DFT results

With DFT-PBEsol, we obtain for LaVO3 (Pnma) a magnetic moment of 0.40 μ_B/atom.
With DFT-PBEsol, we obtain for tricadmium silicate (Cd3SiO5) (P4/nmm) a cell volume per atom of 13.0 A^3/atom.